Simulation summary

Crystal	Space group	Case	Method	Remark	Result
H_i in a-In-Sn-O (In:Sn = 5:1)	-	155-atom sample no. 6, Fermi level at the conduction band minimum, against ½H2	HISS	a learned potential made the glass; not checked against measurements	defect formation energy at the lowest-energy site, q = +1 -1.50 eV; formation energy at the energetically preferred site for net charge -1, taking only the hydride form for the -1 state 0.86 eV
non-crystalline Si3N4 with 4.3 F and 4.3 NH terminations per nm²	-	Cl atom (bonded to Hf; one of 4 alike) of intact adsorbed HfCl4, coverage 0.86 per nm²	HSE06 ΔSCF on r²SCAN+rVV10 geometries	its lab check passed, but had no case like this; one small patch, and a learned potential made the glass; the surface is metastable, as it has a lower form	Cl 2p3/2 binding energy (referenced to the vacuum level of the adsorbate-free surface, calibrated to one measured line) 203.93 eV
a-InGaZnO (In:Ga:Zn = 1:2:1)	-	O atom (bonded to 3 Ga at 1.88 to 1.95 Å), defect-free, quenched sample 7	r2SCAN meta-GGA	such values missed their lab check; a learned potential made the glass	NQCC C_Q for ¹⁷O 6.38 MHz; quadrupolar asymmetry parameter ηQ 0.06
perovskite phase of RbTaO3	-	stress-free, space group Amm2, pseudocubic axes a ≤ b ≤ c	DFT (PBEsol)	the same calculation in r2SCAN+rVV10 missed its lab check; functionals disagree on whether it's polar; the cell is polar, so this may be a frozen ferroelectric's response; its symmetry isn't settled; one mode may be slightly unstable; the soft mode is very sensitive to the pseudopotentials	relative contribution of the soft mode to the lattice dielectric constant along b 0.37; proportion of the ionic dielectric response along c arising from the soft phonon 0.37
Ru2Al3	I4/mmm	Ta on Al's site, the lowest of the inequivalent sites	RPBE on r²SCAN geometries	not checked against measurements	solution energy of Ta relative to bulk Ta and bulk Al -0.16 eV
elementary step AlH(CH3)2* → Al(CH3)2* + H* on CoAl(110) (Al/Co termination, CH3 precoverage 6.6 nm⁻²)	-	0.91 nm² cell	harmonic transition-state theory on r²SCAN+rVV10//rev-vdW-DF2	the same calculation in rev-vdW-DF2 missed its lab check on clean surfaces' barriers; the layer rearranges into a higher form than its reference, and a lower one may exist; an adsorbed state may be short-lived; the slab's lower magnetic state isn't used	log10(k_rev/s⁻¹) at 300 °C, per site at unit coverages 11.4
Si-H bond oxidation by ClO⁻ in water (Si cluster model Si(SiH3)F2-H)	-	3 further explicit waters, etchant at 1 mol/L, an alternative to the lowest path found, multistep oxidation	ωB97M-V/SMD//B3LYP-D4	this method missed its lab check; rough, as a constrained structure stands in for a saddle; only the oxidant's O transfer was searched, and its Cl transfer may be much faster	ΔG‡ at 25 °C (maximum rise in G from the reactants or any prior minimum) 56.8 kJ/mol
Si_2O≡Si• dangling bond with added SH, near the HfO2/Si(001) interface	-	0.6 Å into the Si from interface 2, the lower (001) face of Si against HfO2	HISS	one site in one model; the site was built around H, so may be tight; a lower structure may be missing; the passivant also bonds to other atoms; not checked against measurements	passivation reaction energy (negative if exothermic) exchanging atoms with orthorhombic S8 and H2 molecules (Fermi level at mid-gap of Si) -2.08 eV; ΔE_pass (from H2S, 1/2 H2 released, EF at Si midgap, negative if exothermic) -1.58 eV